the gas-phase dissociative ionization e⁻ + Et2S → CH3CH2SCH2 + CH3⁺ + 2 e⁻, parent molecule: diethyl sulfide by r²SCAN-D4//ωB97X-D3(BJ) (remark: not checked against measurements) => thermochemical threshold energy at 0 K 13.23 eV